DFT results

CuSiO3 [P21/m]
functional: LDA+U
remark: not the ground state
calculated electronic gap between occupied and empty levels: 1.314 eV

rhombohedral In<sub>7</sub>P<sub>6</sub>Sb [R3m], neutral antimony interstitial, 42-atom cell
functional: DFT-HSE06
calculated electronic gap between occupied and empty levels: 0.000 eV

orthorhombic Y<sub>3</sub>TaO<sub>7</sub> [Cmcm], molybdenum atom occupying a tantalum lattice site, 1 in 4
functional: RS-DDH
calculated electronic gap between occupied and empty levels: 2.742 eV
total spin moment m<sub>s</sub> of the cell: 1 μB
maximum site-projected spin moment: 0.611 μB

monoclinic ordered Hg<sub>0.125</sub>Zn<sub>0.875</sub>Se [Pm], antimony atom occupying a selenium lattice site (site 3 of 8), 1 in 16
functional: DFT (LDA)
calculated electronic gap between occupied and empty levels: 0.000 eV

kesterite Cu<sub>2</sub>ZnSnS<sub>4</sub>, rhenium atom occupying a copper lattice site (site 2 of 2), 1 in 8
functional: rev-vdW-DF2
calculated electronic gap between occupied and empty levels: 0.000 eV

tetragonal GaAlAsSb [P-4m2], neutral antisite arsenic on the gallium sublattice, 32-atom cell
functional: r2SCAN+D3(BJ)-ATM
calculated electronic gap between occupied and empty levels: 0.000 eV

monoclinic In<sub>4</sub>GaAl<sub>2</sub>N<sub>7</sub> [Cm], mercury atom occupying an indium lattice site (site 1 of 4), 1 in 8
functional: DFT-HSE06
calculated electronic gap between occupied and empty levels: 0.000 eV

triclinic ordered InP<sub>0.625</sub>Sb<sub>0.375</sub> [P1], arsenic atom occupying an antimony lattice site (site 1 of 3), 1 in 6
functional: HSEsol
calculated electronic gap between occupied and empty levels: 0.000 eV